Calculated properties

AgIn (P6/mmm) by MS1 -> reflectance at 589 nm 75.54 %, refractive index at 589 nm 1.894, extinction coefficient at 589 nm 4.754, refractive index at 193 nm 0.769, extinction coefficient at 193 nm 1.420
AgNiCo (P3m1, no. 156) by r²SCAN -> density of states within about 0.2 eV of the Fermi level 1.010 states/eV per atom, mean Fermi velocity 3.072 10⁵ m/s, spin polarisation near the Fermi level -72.86 %, largest spin moment on one atom 1.968 μB
PNbO4 (C2/c, no. 15) by LAK -> volume 14.8 Å³/atom
Pd3Co2 (Cmmm) by PBEsol+DMFT -> largest lasting moment of a d shell in the paramagnet 1.685 μB, largest instantaneous moment of a d shell 1.931 μB, mass enhancement of the quasiparticles 4.223